Computed values

Within DD-r2SCAN, Nb on Zr's site next to Sc on Zr's site in monoclinic ZrO2 (P21/c) (in its lowest form at each charge) (remark: the pair may not be bound; not checked against measurements) is found to have a defect relaxation volume in charge state -2 at E_F = E_VBM of 3.7 Å^3 and a defect relaxation volume in charge state -2 at E_F = E_CBM of 3.1 Å^3.